DFT results

crystal & symmetry & method & reduction in band dispersion at EF by G₀W₀ corrections to r²SCAN [%] & occupied quasiparticle bandwidth from one-shot GW on r2SCAN [eV] & Fermi-level renormalisation factor Z from single-shot GW on r²SCAN \\
\hline
rhombohedral In₅CaO₈ & R3̄m & G0W0@r2SCAN & -6 & 2.68 & 0.642 \\